DFT results

KNa2O(OH) in I4mm, V_{O}, 2a site (0, 0, 0.36), most favorable growth conditions for the defect by r2SCAN with HSE06 band edges (remark: further charges may be stable) => formation energy with Fermi level in mid gap 0.66 eV
Mg3ZnTe4 in P-43m, Mg_{Zn}, growth conditions giving the lowest defect formation energy by r2SCAN+rVV10 with HSE06 band edges (remark: Its formation energy is below zero at every Fermi level, so either the crystal takes up this defect in bulk, or a competing phase that would limit it isn't listed) => formation energy with Fermi level in mid gap -0.11 eV
Na2Cu2ZrS4 in C2/m, F on S's site, site 4i at 0.49 0 0.25, in the growth that favours it most by r2SCAN with HSE06 band edges (remark: further charges may be stable) => formation energy with Fermi level in mid gap 1.14 eV
cubic dysprosium sesquioxide, Ru_{i}, growth conditions giving the lowest defect formation energy by r2SCAN with HSE06 band edges (remark: further charges may be stable) => formation energy with Fermi level in mid gap 3.19 eV
Y2ZnS4 in Pnma, Zr_{Y}, 4a site (0, 0, 0), most favorable growth conditions for the defect by r2SCAN with HSE06 band edges => formation energy with Fermi level in mid gap -0.08 eV
Cu3PSe2S2 in Pmn2_1, V_{S}, growth conditions giving the lowest defect formation energy by r2SCAN with HSE06 band edges => formation energy with Fermi level in mid gap 1.27 eV
LiCuCO3 in P21/c, interstitial Li, in the growth that favours it most by r2SCAN with HSE06 band edges (remark: further charges may be stable) => formation energy with Fermi level in mid gap 2.50 eV
yttrium selenide fluoride (YSeF) in P2_1/m, V_{F}, Wyckoff position 2e (0.91, 0.25, 0.69), at the chemical potential limit most favorable to the defect by r2SCAN with HSE06 band edges => formation energy with Fermi level in mid gap -1.25 eV
3C-carborundum in F-43m, N_{i}, growth conditions giving the lowest defect formation energy by r2SCAN with HSE06 band edges => formation energy with Fermi level in mid gap 5.86 eV
AgIn2AsS2 in I-4m2, F_{S}, growth conditions giving the lowest defect formation energy by r2SCAN+rVV10 with HSE06 band edges => formation energy with Fermi level in mid gap 0.96 eV
SiSeS in Cmmm, F on Se's site, in the growth that favours it most by r2SCAN+rVV10 with HSE06 band edges => formation energy with Fermi level in mid gap 1.65 eV
CuAuIn2S4 in Fmm2, In_{Cu}, growth conditions giving the lowest defect formation energy by r2SCAN with HSE06 band edges (remark: further charges may be stable) => formation energy with Fermi level in mid gap 0.66 eV
La3CuGeS7 in P6_3, Zr_{La}, growth conditions giving the lowest defect formation energy by r2SCAN with HSE06 band edges (remark: further charges may be stable) => formation energy with Fermi level in mid gap 0.99 eV
La2MgNiO6 in R-3, Zr_{La}, growth conditions giving the lowest defect formation energy by r2SCAN with HSE06 band edges (remark: further charges may be stable) => formation energy with Fermi level in mid gap 1.79 eV
rock salt calcium monosulfide, F_{S}, growth conditions giving the lowest defect formation energy by r2SCAN with HSE06 band edges => formation energy with Fermi level in mid gap -0.41 eV
LaAg3P2S8 in C2/c, N_{S}, 8f position, fractional coordinates 0.14, 0.25, 0.31, synthesis conditions most favouring the defect by r2SCAN with HSE06 band edges => formation energy with Fermi level in mid gap 1.66 eV
Ba2PtZrO6 in Fm-3m, Al_{Zr}, growth conditions giving the lowest defect formation energy by r2SCAN with HSE06 band edges (remark: further charges may be stable) => formation energy with Fermi level in mid gap 1.00 eV
Li4SeO5 in C2/c, interstitial H, in the growth that favours it most by r2SCAN with HSE06 band edges => formation energy with Fermi level in mid gap 1.27 eV
C6H4CsNO3 in P2_1/c, Cl_{O}, 4e site (0.14, 0.49, 0.16), in equilibrium with the decomposition products of the host by r2SCAN+rVV10 with HSE06 band edges (remark: further charges may be stable) => formation energy with Fermi level in mid gap 2.80 eV
orthorhombic inverse perovskite Sr3SiO, O_{Si}, growth conditions giving the lowest defect formation energy by r2SCAN+rVV10 with HSE06 band edges (remark: further charges may be stable) => formation energy with Fermi level in mid gap 1.96 eV
strontium gallate (SrGa2O4) in P2_1, Eu_{Sr}, 2a site (0.2, 0, 0.04), most favorable growth conditions for the defect by r2SCAN with HSE06 band edges => formation energy with Fermi level in mid gap -0.23 eV
In2AlN3 in Cmc2_1, Fe_{In}, chemical potentials set by the host's decomposition products by r2SCAN with HSE06 band edges => formation energy with Fermi level in mid gap 0.72 eV
MgNb2O6 in Pbcn, Li on Mg's site, in the growth that favours it most by r2SCAN with HSE06 band edges => formation energy with Fermi level in mid gap 0.50 eV
orthorhombic inverse perovskite Ca3SiO in Pnma, Ca_{i}, growth conditions giving the lowest defect formation energy by r2SCAN with HSE06 band edges (remark: further charges may be stable) => formation energy with Fermi level in mid gap 4.40 eV